Calculations on the (010) facet of orthorhombic Ag2AsSe3 (space group Imm2, no. 44) (6.0 Å thick film) with DFT (PBEsol) (remark: doubtful) yield a DOS near EF (about ±0.2 eV) of 0.472 states/eV per atom.

Calculations on rhombohedral Hg2Zn3SeTe4 (space group R3m, no. 160) with Stillinger-Weber (force field) yield a Voigt–Reuss–Hill shear modulus of 18.71 GPa, a Young's modulus (Voigt–Reuss–Hill average) of 49.90 GPa, a C11 of 77.01 GPa, a C12 of 37.66 GPa, a C13 of 35.39 GPa and a C33 of 79.69 GPa.